Simulation summary

| Crystal | System | Theory | Average Be–host bond length for Be in the second atomic layer [Å] | Average Be bond length to host neighbours, 4th atomic layer [Å] | Average Be–host bond length for Be in the sixth atomic layer [Å] |
|---|---|---|---|---|---|
| bare GaAs(111)B surface in its (2×2) phase | neutral Be atom on Ga's site, 1.66 nm² cell | r²SCAN+rVV10 | 2.23 | 2.28 | 2.27 |